DFT results

r2SCAN on HSE06 geometries gives a tin–fluorine defect pair (Sn_Ga–Fᵢ) in GaN (charge +1, spin 1/2, about C1 symmetry, nucleus: Ga with 4 N at 1.92 to 1.97 Å, 1.94 Å from the atom with the most spin) (remark: the isotropic part lacks core polarization; in a test radical the isotropic part was over 25% off the all-electron value) a gallium-69 contact hyperfine constant of -76.0 MHz and a ⁶⁹Ga anisotropic hyperfine parameter b (A∥ = a + 2b) of -2.39 MHz.